PBEsol run on osarsite (OsAsS) finished: calculated minimum direct band gap = 1.465 eV
PBE run on ordered Ga0.25Al0.75P0.5Sb0.5 (space group No. 115), +3% equibiaxial strain in (001) finished: calculated minimum direct band gap = 0.679 eV